Simulation summary

When the (1 0 2) face of tetragonal Sn2Mg6La (P4/mmm) is calculated with r²SCAN, the work function is 3.6 eV. We ran r²SCAN on the (1 3 0) face of orthorhombic PtZr3C (Cmcm) and found that its work function is 3.8 eV. When the (131) surface of Fe2Pt3Al (Cmmm) is calculated with r²SCAN, the work function is 4.7 eV. When the (2 1 0) face of orthorhombic HfGe (Pnma) is calculated with r²SCAN, the work function is 4.2 eV. We ran r²SCAN on the (001) surface of CePtSi2 (Cmcm) and found that its work function is 3.9 eV. When the (1 1 0) face of tetragonal IrNiScSi3 (I4/mmm) (spin-paired calculation) is calculated with r²SCAN, the work function is 4.3 eV. We ran r²SCAN on the (1 3 0) face of orthorhombic Mo3B (Cmcm) and found that its work function is 4.6 eV. We ran r²SCAN on the (0 2 1) face of orthorhombic Be2Co (Cmcm) (spin-paired calculation) and found that its work function is 4.4 eV. When the (1 0 0) face of orthorhombic InCu2S3 (Fdd2) is calculated with r²SCAN, the work function is 5.6 eV. We ran r²SCAN on the (101) surface of TiTa4B6 (Cmmm) and found that its work function is 4.3 eV. When the (1 0 0) face of cubic Bi3Sr (Pm-3m) is calculated with r²SCAN, the work function is 4.1 eV. When the (1 3 1) face of monoclinic Sc6BiSe5 (C2/m) is calculated with r²SCAN, the work function is 3.1 eV. When the (0001) surface of OsAl3 (P63/mmc) is calculated with r²SCAN, the work function is 4.0 eV. We ran r²SCAN on the (0 1 0) face of orthorhombic PtY2 (Pnma) and found that its work function is 3.1 eV. We ran r²SCAN on the (10-11) surface of BaSr2Au2 (R-3) and found that its work function is 2.7 eV. When the (0 2 1) face of orthorhombic NiFe3 (Cmmm) is calculated with r²SCAN, the work function is 4.4 eV. When the (1 1 2) face of orthorhombic Ga2Sc5Sb (Cmcm) is calculated with r²SCAN+rVV10, the work function is 3.8 eV. When the (0001) surface of InAs2Te4 (R-3m) is calculated with r²SCAN+rVV10, the work function is 4.6 eV. We ran r²SCAN on the (1 1 -1) face of monoclinic IrY6S5 (C2/m) and found that its work function is 2.6 eV. When the (1 0 -2) face of triclinic Au2Ag3 (P-1) is calculated with r²SCAN, the work function is 4.7 eV. We ran r²SCAN on the (0001) surface of hexagonal Mn3Ge (P63/mmc) and found that its work function is 4.2 eV. We ran r²SCAN on the (103) surface of SrCu2Si2 (I4/mmm) and found that its work function is 3.5 eV. When the (1 0 0) face of cubic NiBiSe (P2_13) is calculated with r²SCAN, the work function is 4.4 eV. When the (011) surface of Ca2MgPd2 (Immm) is calculated with r²SCAN, the work function is 3.0 eV.